Computed values

When ScMgCu2Sr2Ba2O5TeSeF (P4/nmm) is calculated with HSE06+D3, the magnetic moment is 0.0 μB/atom.

When a (12-32) slab of InZn3Mg12Se16 (R3m) is calculated with r²SCAN (remark: perhaps lowered by a distortion), the surface energy is 0.6 J/m2.

We ran r²SCAN on Rh2NiV5 (P-4m2) and found that its volume is 13 Å³/atom.

We ran r²SCAN+U on V4Mn3Ni3O16 (R32) (remark: the magnetic order is undecided) and found that its magnetic moment is 0.2 μB/atom.

When Re4Ag12O16Te3Se (R3) is calculated with HSE, the calculated band gap is 2.0 eV.

We ran HSE on MgBa2H2S2 (I4/mmm) and found that its formation energy is -1.4 eV/atom.

When Mn4PbGe (P4/nmm) is calculated with r²SCAN, the formation energy is 0.0 eV/atom.

We ran r²SCAN+rVV10 on Y5RbTe14 (C2/c) and found that its shear modulus is 16 GPa and its Young's modulus is 41 GPa.

We ran r²SCAN+rVV10 on SnCd14Se16 (Cm) and found that its magnetic moment is 0.0 μB/atom.

When Mo3InTe3 (P6_3/m) is calculated with r²SCAN+rVV10, the volume is 25 Å³/atom.

When a (311) slab of BePt6Fe2 (Fm-3m) is calculated with r²SCAN, the surface energy is 1.1 J/m2.

We ran r²SCAN on a (10-10) slab of Co3Fe4V (R-3m) and found that its surface energy is 2.8 J/m2.